Task: estimate the r²SCAN + T-matrix and Boltzmann transport result for substitutional vanadium on the C site in 3C-silicon carbide (defect charge +1, 2S = 2, off-center V (vacancy-interstitial-like geometry), n_def = 1×10²⁰ cm⁻³, BTE-RTA at 300 K, phonon-carrier scattering not included) (remark: this method missed its lab check on dopants that give free carriers; the defect's scattering is probably a little low; leaves out scattering by the defect's spin or reorientation; may not be converged in the phonon mesh).
Answer: phonon frequency f_50 at 50% of the accumulated κph 1.8 THz and MFP below which phonons contribute 50% of the lattice thermal conductivity 3700 nm